r²SCAN+rVV10 predicts that a small hole polaron in Ba3InSe4Br in I4/mcm, #140 has a stabilisation energy of the self-trapped state of 0.37 eV, a level energy relative to the VBM (E − E_VBM) of 1.37 eV and a lattice deformation energy of 1.00 eV.
DFT-r2SCAN predicts that a small hole polaron in Sr9Cu2Zn4O14 in C2/m, #12 has a stabilisation energy of the self-trapped state of 0.60 eV, a level energy relative to the VBM (E − E_VBM) of 1.33 eV, a lattice deformation energy of 0.73 eV and a hopping energy barrier E_hop of 0.12 eV.